We ran DFT (PBEsol) on TlRb3Cl4 (space group No. 139) (-3% equibiaxial strain in (100)) (remark: without LO-TO splitting) and found that its top optical phonon is 159 cm-1.

We ran DFT (PBEsol) on Pb7S2Se2Te3 (space group C2/m) (remark: without LO-TO splitting) and found that its top optical phonon is 182 cm-1.

When Ni2LiP2 (space group No. 139) (+3% equibiaxial strain in (001)) is calculated with HSE06 hybrid DFT (remark: without LO-TO splitting), the top optical phonon is 493 cm-1.

When Ti2WB6 (space group R-3m) is calculated with DFT (PBEsol) (remark: without LO-TO splitting), the top optical phonon is 888 cm-1.